Calculated properties

trigonal Ni2Al3 (P-3m1, No. 164), vacancy-assisted rhodium migration, replacing aluminum, with an aluminum-site vacancy as its partner by r2SCAN (remark: not checked against measurements; activation energies built on it missed their lab check) → activation energy for migration within the (001) plane 1.31 eV, upper bound on the barrier to 3D long-range migration, Em 1.56 eV, energy of the highest solute–vacancy exchange transition state above the lowest-energy solute–vacancy pair 1.31 eV
slab model of the monoclinic Hf0.5Zr0.5O2 (-111) surface (P21/c, free-standing, 6 cation layers), Hf and Zr in alternate planes, bare, 2 Nd on Hf sites and 1 O vacancy per 44 Å² cell, dopants in the second cation layer by r2SCAN+rVV10 (remark: not checked against measurements; includes a move of the O vacancy to the surface) → mean change on doping in the bond vectors of cation layer 1, counted from the face near the dopants 0.80 Å, mean change on doping in the bond vectors of cation layer 2, counted from the face near the dopants 0.59 Å, mean change on doping in the bond vectors of cation layer 3, counted from the face near the dopants 0.22 Å, mean change on doping in the bond vectors of cation layer 4, counted from the face near the dopants 0.10 Å, mean change on doping in the bond vectors of cation layer 5, counted from the face near the dopants 0.05 Å, mean change on doping in the bond vectors of cation layer 6, counted from the face near the dopants 0.03 Å
SiH2Cl2 adsorbed on Si-terminated tetragonal WSi2(112) precovered with 6.4 Br per nm², 1.24 nm² cell by optB88-vdW//rev-vdW-DF2 (remark: the same calculation in rev-vdW-DF2 missed its lab check on clean surfaces; the surface itself rearranges; an adsorbed state may be short-lived; the layer has a lower arrangement that the search missed) → adsorption energy E_ads (negative = bound) -0.49 eV, adsorption energy penalty vs. the clean surface (positive = weaker binding) -0.03 eV
hydrogen-terminated germanium (100)-(2×1) with one hydrogen atom at each end of every dimer, band of the antisymmetric Hf-N stretch of N bonded to two C and Hf (mixed with the rock of CH3 bonded to N; symmetric N-C stretch of CH3 bonded to N; 2 modes per cell) at the reacting site after the step Ge-H* + Hf(NMe2)4 → Ge-Hf(NMe2)3* + HNMe2, cell area 1.3 nm² by PBEsol (remark: the product may have lower forms) → average length of the stretching bonds 2.002 Å